Simulation summary

hybrid DFT (HSE06) predicts that CuGeO3(010) surface in P21/c, No. 14 (10.1 Å thick film) has a mean nearest-neighbor separation of 1.779 angstrom, a slab thickness d between the centres of the outermost atoms of 10.01 angstrom and a closest atom–atom distance of 1.679 angstrom.
DFT (PBEsol) gives a (100) film of CaCuAl (film thickness ~14 Å, plane indexed on the ordered lattice, Pt replacing the outermost Cu atoms) a mean nearest-neighbor separation of 2.647 angstrom, a vertical height h between the lowest and highest atoms of 13.80 angstrom and a separation between a replacement atom and the closest atom in the rest of the thin film of 2.394 angstrom.
DFT (r2SCAN) gives NiCu4(110) surface in I4/m, No. 87 (7.9 Å thick film) a mean nearest-neighbor separation of 2.436 angstrom, a slab thickness d between the centres of the outermost atoms of 6.881 angstrom and a closest atom–atom distance of 2.406 angstrom.
hybrid DFT (HSE06) predicts that MgPbSe2(100) surface in C2/m, No. 12 (16.2 Å thick film) has a mean nearest-neighbor separation of 2.676 angstrom, a slab thickness d between the centres of the outermost atoms of 14.77 angstrom and a closest atom–atom distance of 2.525 angstrom.
DFT (r2SCAN) predicts that the (10-10) surface of Zr2VFe3 in P63/mmc (13.0 Å film) (remark: doubtful) has a mean nearest-neighbor separation of 2.615 angstrom, a slab thickness d between the centres of the outermost atoms of 11.76 angstrom and a closest atom–atom distance of 2.435 angstrom.
DFT (r2SCAN) predicts that Ti4Mo3(001) surface in C2/m, No. 12 (10.4 Å thick film) has a mean nearest-neighbor separation of 2.600 angstrom, a slab thickness d between the centres of the outermost atoms of 9.036 angstrom and a closest atom–atom distance of 2.430 angstrom.
DFT (r2SCAN) gives LaPd5Al2(100) surface in I4/mmm, No. 139 (4.2 Å thick film) a mean nearest-neighbor separation of 2.592 angstrom, a slab thickness d between the centres of the outermost atoms of 2.467 angstrom and a closest atom–atom distance of 2.498 angstrom.
DFT (r2SCAN) gives the (11-20) surface of CoRhF6 in R-3 (5.0 Å film) a mean nearest-neighbor separation of 1.857 angstrom, a slab thickness d between the centres of the outermost atoms of 5.498 angstrom and a closest atom–atom distance of 1.721 angstrom.